Compound  Space group  System  Functional  Electron affinity [eV]
1T-hafnium disulfide  P-3m1  2D sheet, 3 layers  LDA  5.6